DFT results

When amorphous Bi66Nb34 oxide is calculated with r2SCAN+rVV10 (remark: a learned potential made the glass), the Cahill-Pohl lower limit to the thermal conductivity at room temperature is 0.54 W/(m K), the Cahill-Pohl lower limit to the thermal conductivity at high T is 0.56 W/(m K), the longitudinal acoustic (LA) sound velocity vLA is 3.05 km/s and the S-wave velocity is 1.67 km/s.
We ran r2SCAN+rVV10 on a-Zr-La-Al-Hf-O (cation ratio Zr:La:Al:Hf = 44:22:20:14) (remark: a learned potential made the glass) and found that its Cahill-Pohl lower limit to the thermal conductivity at room temperature is 0.97 W/(m K), its Cahill-Pohl lower limit to the thermal conductivity at high T is 1.1 W/(m K), its longitudinal acoustic (LA) sound velocity vLA is 5.38 km/s and its S-wave velocity is 2.83 km/s.
When a-Si30.1Ca7.1O54N8.8 is calculated with r2SCAN+rVV10 (remark: a learned potential made the glass), the Cahill-Pohl lower limit to the thermal conductivity at room temperature is 1.1 W/(m K), the Cahill-Pohl lower limit to the thermal conductivity at high T is 1.3 W/(m K), the longitudinal acoustic (LA) sound velocity vLA is 6.16 km/s and the S-wave velocity is 3.55 km/s.
When a-Ta-Nb-Hf-O (cation ratio Ta:Nb:Hf = 58:28:14) is calculated with r2SCAN+rVV10 (remark: a learned potential made the glass), the Cahill-Pohl lower limit to the thermal conductivity at room temperature is 0.76 W/(m K), the Cahill-Pohl lower limit to the thermal conductivity at high T is 0.81 W/(m K), the longitudinal acoustic (LA) sound velocity vLA is 3.97 km/s and the S-wave velocity is 2.28 km/s.
We ran r2SCAN+rVV10 on amorphous B32Ge23Zr23Si22 oxide (remark: a learned potential made the glass) and found that its Cahill-Pohl lower limit to the thermal conductivity at room temperature is 0.87 W/(m K), its Cahill-Pohl lower limit to the thermal conductivity at high T is 0.95 W/(m K), its longitudinal acoustic (LA) sound velocity vLA is 4.49 km/s and its S-wave velocity is 2.59 km/s.
We ran r2SCAN+rVV10 on amorphous silver-germanium-selenium-sulfur (5 at.% Ag, 17 at.% Ge, 50 at.% Se and 28 at.% S) (remark: a learned potential made the glass; its conductivities tend to be high) and found that its Cahill-Pohl lower limit to the thermal conductivity at room temperature is 0.29 W/(m K), its Cahill-Pohl lower limit to the thermal conductivity at high T is 0.29 W/(m K), its longitudinal acoustic (LA) sound velocity vLA is 2.34 km/s and its S-wave velocity is 1.24 km/s.
When a-Al-Mg-B-Si-O (cation ratio Al:Mg:B:Si = 61:17:14:8) is calculated with r2SCAN+rVV10 (remark: a learned potential made the glass), the Cahill-Pohl lower limit to the thermal conductivity at room temperature is 1.3 W/(m K), the Cahill-Pohl lower limit to the thermal conductivity at high T is 1.7 W/(m K), the longitudinal acoustic (LA) sound velocity vLA is 7.28 km/s and the S-wave velocity is 4.02 km/s.
We ran r2SCAN+rVV10 on a-Si0.275C0.725:H (31 at.% H, ρ = 1.668 g/cm³) (remark: a learned potential made the glass) and found that its Cahill-Pohl lower limit to the thermal conductivity at room temperature is 1.3 W/(m K), its Cahill-Pohl lower limit to the thermal conductivity at high T is 1.6 W/(m K), its longitudinal acoustic (LA) sound velocity vLA is 6.85 km/s and its S-wave velocity is 4.04 km/s.
When a-Sn-Ga-Zn-O (cation ratio Sn:Ga:Zn = 51:39:10) is calculated with r2SCAN+rVV10 (remark: a learned potential made the glass), the Cahill-Pohl lower limit to the thermal conductivity at room temperature is 1.0 W/(m K), the Cahill-Pohl lower limit to the thermal conductivity at high T is 1.2 W/(m K), the longitudinal acoustic (LA) sound velocity vLA is 5.46 km/s and the S-wave velocity is 2.83 km/s.
We ran r2SCAN+rVV10 on amorphous La35Sc26Ti23Zr16 oxide (remark: a learned potential made the glass) and found that its Cahill-Pohl lower limit to the thermal conductivity at room temperature is 0.95 W/(m K), its Cahill-Pohl lower limit to the thermal conductivity at high T is 1.1 W/(m K), its longitudinal acoustic (LA) sound velocity vLA is 5.51 km/s and its S-wave velocity is 2.78 km/s.
When a-Ta-Ga-O (cation ratio Ta:Ga = 65:35) is calculated with r2SCAN+rVV10 (remark: a learned potential made the glass), the Cahill-Pohl lower limit to the thermal conductivity at room temperature is 0.74 W/(m K), the Cahill-Pohl lower limit to the thermal conductivity at high T is 0.80 W/(m K), the longitudinal acoustic (LA) sound velocity vLA is 4.00 km/s and the S-wave velocity is 2.20 km/s.
When a-Ti-Hf-Y-O (cation ratio Ti:Hf:Y = 65:25:10) is calculated with r2SCAN+rVV10 (remark: a learned potential made the glass), the Cahill-Pohl lower limit to the thermal conductivity at room temperature is 1.1 W/(m K), the Cahill-Pohl lower limit to the thermal conductivity at high T is 1.2 W/(m K), the longitudinal acoustic (LA) sound velocity vLA is 5.60 km/s and the S-wave velocity is 2.95 km/s.
When amorphous Ge30Ag19Te51 is calculated with r2SCAN+rVV10 (remark: a learned potential made the glass; its conductivities tend to be high), the Cahill-Pohl lower limit to the thermal conductivity at room temperature is 0.32 W/(m K), the Cahill-Pohl lower limit to the thermal conductivity at high T is 0.33 W/(m K), the longitudinal acoustic (LA) sound velocity vLA is 2.70 km/s and the S-wave velocity is 1.42 km/s.
We ran r2SCAN+rVV10 on amorphous Al69Si23Ca8 oxide (remark: a learned potential made the glass) and found that its Cahill-Pohl lower limit to the thermal conductivity at room temperature is 1.3 W/(m K), its Cahill-Pohl lower limit to the thermal conductivity at high T is 1.6 W/(m K), its longitudinal acoustic (LA) sound velocity vLA is 7.00 km/s and its S-wave velocity is 3.97 km/s.
When a-Si0.361C0.295N0.344:H (39 at.% H, ρ = 2.007 g/cm³) is calculated with r2SCAN+rVV10 (remark: a learned potential made the glass), the Cahill-Pohl lower limit to the thermal conductivity at room temperature is 1.5 W/(m K), the Cahill-Pohl lower limit to the thermal conductivity at high T is 2.0 W/(m K), the longitudinal acoustic (LA) sound velocity vLA is 7.45 km/s and the S-wave velocity is 4.37 km/s.
We ran r2SCAN+rVV10 on a-Zr-Hf-La-Ti-O (cation ratio Zr:Hf:La:Ti = 28:27:23:22) (remark: a learned potential made the glass) and found that its Cahill-Pohl lower limit to the thermal conductivity at room temperature is 0.95 W/(m K), its Cahill-Pohl lower limit to the thermal conductivity at high T is 1.1 W/(m K), its longitudinal acoustic (LA) sound velocity vLA is 5.24 km/s and its S-wave velocity is 2.69 km/s.
When a-Si-Ba-O (cation ratio Si:Ba = 64:36) is calculated with r2SCAN+rVV10 (remark: a learned potential made the glass), the Cahill-Pohl lower limit to the thermal conductivity at room temperature is 0.77 W/(m K), the Cahill-Pohl lower limit to the thermal conductivity at high T is 0.83 W/(m K), the longitudinal acoustic (LA) sound velocity vLA is 4.47 km/s and the S-wave velocity is 2.42 km/s.
When amorphous Zn80Si20 oxide is calculated with r2SCAN+rVV10 (remark: a learned potential made the glass), the Cahill-Pohl lower limit to the thermal conductivity at room temperature is 0.97 W/(m K), the Cahill-Pohl lower limit to the thermal conductivity at high T is 1.1 W/(m K), the longitudinal acoustic (LA) sound velocity vLA is 5.29 km/s and the S-wave velocity is 2.55 km/s.
When amorphous germanium-selenium (17 at.% Ge and 83 at.% Se) is calculated with r2SCAN+rVV10 (remark: a learned potential made the glass; its conductivities tend to be high), the Cahill-Pohl lower limit to the thermal conductivity at room temperature is 0.23 W/(m K), the Cahill-Pohl lower limit to the thermal conductivity at high T is 0.23 W/(m K), the longitudinal acoustic (LA) sound velocity vLA is 1.98 km/s and the S-wave velocity is 1.05 km/s.
We ran r2SCAN+rVV10 on amorphous Si50B30K20 oxide (remark: a learned potential made the glass) and found that its Cahill-Pohl lower limit to the thermal conductivity at room temperature is 0.83 W/(m K), its Cahill-Pohl lower limit to the thermal conductivity at high T is 0.91 W/(m K), its longitudinal acoustic (LA) sound velocity vLA is 4.47 km/s and its S-wave velocity is 2.65 km/s.
We ran r2SCAN+rVV10 on amorphous C53H47 at 1.715 g/cm³ (remark: a learned potential made the glass) and found that its Cahill-Pohl lower limit to the thermal conductivity at room temperature is 1.8 W/(m K), its Cahill-Pohl lower limit to the thermal conductivity at high T is 2.8 W/(m K), its longitudinal acoustic (LA) sound velocity vLA is 8.46 km/s and its S-wave velocity is 4.52 km/s.
When a-(Al0.61B0.39)2O3 is calculated with r2SCAN+rVV10 (remark: a learned potential made the glass), the Cahill-Pohl lower limit to the thermal conductivity at room temperature is 1.3 W/(m K), the Cahill-Pohl lower limit to the thermal conductivity at high T is 1.6 W/(m K), the longitudinal acoustic (LA) sound velocity vLA is 6.90 km/s and the S-wave velocity is 3.86 km/s.
When amorphous Sn78Si22 oxide is calculated with r2SCAN+rVV10 (remark: a learned potential made the glass), the Cahill-Pohl lower limit to the thermal conductivity at room temperature is 0.95 W/(m K), the Cahill-Pohl lower limit to the thermal conductivity at high T is 1.1 W/(m K), the longitudinal acoustic (LA) sound velocity vLA is 5.12 km/s and the S-wave velocity is 2.73 km/s.
When a-Zr-Ti-Bi-O (cation ratio Zr:Ti:Bi = 50:30:20) is calculated with r2SCAN+rVV10 (remark: a learned potential made the glass), the Cahill-Pohl lower limit to the thermal conductivity at room temperature is 0.96 W/(m K), the Cahill-Pohl lower limit to the thermal conductivity at high T is 1.1 W/(m K), the longitudinal acoustic (LA) sound velocity vLA is 5.21 km/s and the S-wave velocity is 2.71 km/s.
When amorphous Si61Al30Ge9 oxide is calculated with r2SCAN+rVV10 (remark: a learned potential made the glass), the Cahill-Pohl lower limit to the thermal conductivity at room temperature is 1.1 W/(m K), the Cahill-Pohl lower limit to the thermal conductivity at high T is 1.2 W/(m K), the longitudinal acoustic (LA) sound velocity vLA is 5.94 km/s and the S-wave velocity is 3.48 km/s.
When amorphous Pb/Nb-doped TiO2 (8 cation % Pb and 7 cation % Nb) is calculated with r2SCAN+rVV10 (remark: a learned potential made the glass), the Cahill-Pohl lower limit to the thermal conductivity at room temperature is 1.1 W/(m K), the Cahill-Pohl lower limit to the thermal conductivity at high T is 1.2 W/(m K), the longitudinal acoustic (LA) sound velocity vLA is 5.62 km/s and the S-wave velocity is 2.90 km/s.
When a-Zr-Bi-Te-O (cation ratio Zr:Bi:Te = 40:34:26) is calculated with r2SCAN+rVV10 (remark: a learned potential made the glass), the Cahill-Pohl lower limit to the thermal conductivity at room temperature is 0.62 W/(m K), the Cahill-Pohl lower limit to the thermal conductivity at high T is 0.66 W/(m K), the longitudinal acoustic (LA) sound velocity vLA is 3.46 km/s and the S-wave velocity is 1.98 km/s.
We ran r2SCAN+rVV10 on a-Si38.2Zr3.3O9.4N49.1 (remark: a learned potential made the glass) and found that its Cahill-Pohl lower limit to the thermal conductivity at room temperature is 1.5 W/(m K), its Cahill-Pohl lower limit to the thermal conductivity at high T is 2.1 W/(m K), its longitudinal acoustic (LA) sound velocity vLA is 9.01 km/s and its S-wave velocity is 5.13 km/s.
When a-Ti-Al-O (cation ratio Ti:Al = 65:35) is calculated with r2SCAN+rVV10 (remark: a learned potential made the glass), the Cahill-Pohl lower limit to the thermal conductivity at room temperature is 1.3 W/(m K), the Cahill-Pohl lower limit to the thermal conductivity at high T is 1.6 W/(m K), the longitudinal acoustic (LA) sound velocity vLA is 7.22 km/s and the S-wave velocity is 3.80 km/s.
We ran r2SCAN+rVV10 on amorphous Hf/Ta-doped Al2O3 (16 cation % Hf and 6 cation % Ta) (remark: a learned potential made the glass) and found that its Cahill-Pohl lower limit to the thermal conductivity at room temperature is 1.2 W/(m K), its Cahill-Pohl lower limit to the thermal conductivity at high T is 1.5 W/(m K), its longitudinal acoustic (LA) sound velocity vLA is 6.45 km/s and its S-wave velocity is 3.48 km/s.
When amorphous Al66Zr34 oxide is calculated with r2SCAN+rVV10 (remark: a learned potential made the glass), the Cahill-Pohl lower limit to the thermal conductivity at room temperature is 1.3 W/(m K), the Cahill-Pohl lower limit to the thermal conductivity at high T is 1.5 W/(m K), the longitudinal acoustic (LA) sound velocity vLA is 6.83 km/s and the S-wave velocity is 3.65 km/s.
We ran r2SCAN+rVV10 on amorphous tin-arsenic-tellurium (11 at.% Sn, 14 at.% As and 75 at.% Te) (remark: a learned potential made the glass; its conductivities tend to be high) and found that its Cahill-Pohl lower limit to the thermal conductivity at room temperature is 0.24 W/(m K), its Cahill-Pohl lower limit to the thermal conductivity at high T is 0.24 W/(m K), its longitudinal acoustic (LA) sound velocity vLA is 2.22 km/s and its S-wave velocity is 1.17 km/s.